Calculated properties

[BEEF-vdW] SiGeC2 (Cm) (remark: doubtful: it includes the strain energy of another functional's geometry): mixing enthalpy with respect to P63mc SiC and P63mc GeC = 9.344 meV atom⁻¹
[PET-OMat-S (machine-learned potential)] SiGe3C4 (Cm): mixing enthalpy with respect to P63mc SiC and P63mc GeC = 9.836 meV atom⁻¹